According to PET-OMAD-S (machine-learned potential), Cs2TlInCl6 in P4/mmm has an elastic constant C44 of 4.89 GPa, a Poisson's ratio (Hill average) of 0.333, a longitudinal speed of sound in a polycrystal of 2.910 km/s, a transverse speed of sound in a polycrystal of 1.457 km/s and an elastic Debye temperature of 153.2 K.
According to MACE-MPA-0 (machine-learned potential), cadmium germanium nitride (CdGeN2) in I-42d has an elastic constant C44 of 95.35 GPa, a Poisson's ratio (Hill average) of 0.310, a longitudinal speed of sound in a polycrystal of 5.918 km/s, a transverse speed of sound in a polycrystal of 3.106 km/s and an elastic Debye temperature of 434.2 K.
At the GFN1-xTB (tight binding) level, Ir8Pt in I4/mmm shows an elastic constant C44 of 76.90 GPa, a Poisson's ratio (Hill average) of 0.321, a longitudinal speed of sound in a polycrystal of 3.806 km/s, a transverse speed of sound in a polycrystal of 1.956 km/s and an elastic Debye temperature of 260.8 K.
According to PET-OMat-S (machine-learned potential), ordered Cs0.5K0.5CaAs in P4mm has an elastic constant C44 of 3.77 GPa, a Poisson's ratio (Hill average) of 0.317, a longitudinal speed of sound in a polycrystal of 3.216 km/s, a transverse speed of sound in a polycrystal of 1.665 km/s and an elastic Debye temperature of 167.9 K.
At the SevenNet-0 (machine-learned potential) level, Sc2InSbO6 in R3 (on the lattice of Sc2BiSbO6) shows an elastic constant C44 of 23.68 GPa, a Poisson's ratio (Hill average) of 0.196, a longitudinal speed of sound in a polycrystal of 4.200 km/s, a transverse speed of sound in a polycrystal of 2.583 km/s and an elastic Debye temperature of 346.5 K.
According to PET-OMAD-S+D3(BJ) (machine-learned potential), ScSiS3 in P-31m has an elastic constant C44 of 11.48 GPa and a Poisson's ratio (Hill average) of 0.246.
According to r2SCAN+D3(BJ), TiPt2S3Se3 in P3m1 (using the HfPt2S3Se3 cell parameters) has an elastic constant C44 of 17.05 GPa and a Poisson's ratio (Hill average) of 0.194.
According to MACE-MPA-0 (machine-learned potential), NaCdSi in P4/nmm has an elastic constant C44 of 15.57 GPa, a Poisson's ratio (Hill average) of 0.309, a longitudinal speed of sound in a polycrystal of 3.711 km/s, a transverse speed of sound in a polycrystal of 1.951 km/s and an elastic Debye temperature of 224.6 K.
At the SevenNet-l3i5 (machine-learned potential) level, CsInI3 in R-3 shows an elastic constant C44 of 5.08 GPa, a Poisson's ratio (Hill average) of 0.316, a longitudinal speed of sound in a polycrystal of 1.814 km/s, a transverse speed of sound in a polycrystal of 0.942 km/s and an elastic Debye temperature of 85.64 K.
At the EAM (force field) level, Ti4W5 in P-3m1 shows an elastic constant C44 of 87.92 GPa, a Poisson's ratio (Hill average) of 0.303, a longitudinal speed of sound in a polycrystal of 5.370 km/s, a transverse speed of sound in a polycrystal of 2.856 km/s and an elastic Debye temperature of 372.5 K.
At the EAM (force field) level, Pt2Cu3Ag2 in R3m shows an elastic constant C44 of 36.81 GPa, a Poisson's ratio (Hill average) of 0.364, a longitudinal speed of sound in a polycrystal of 3.957 km/s, a transverse speed of sound in a polycrystal of 1.832 km/s and an elastic Debye temperature of 254.6 K.
At the SevenNet-0 (machine-learned potential) level, PbHg3Te4 in I-42m shows an elastic constant C44 of 9.72 GPa, a Poisson's ratio (Hill average) of 0.399, a longitudinal speed of sound in a polycrystal of 2.402 km/s, a transverse speed of sound in a polycrystal of 0.983 km/s and an elastic Debye temperature of 97.16 K.